PBEsol on HSE06 geometries gives Li on In's site in bixbyite In2O3 [Ia-3] (charge -1, spin 1/2, on the In site with 6 O at a mean 2.19 Å, about C1 symmetry, nucleus: Li with 3 O at 1.92 to 2.33 Å, part of the defect, 2.78 Å from the atom with the most spin) (remark: this charge is never the stable one) an isotropic hyperfine constant a(⁷Li) of -1.17 MHz, a dipolar HFCC A$_{dip}$ of ⁷Li (A∥ = A$_{iso}$ + 2A_dip) of 0.82 MHz, a ⁷Li quadrupolar coupling constant C$_{Q}$ of -0.15 MHz and a N↑ − N↓ in the atom's Voronoi cell of -0.001 electrons.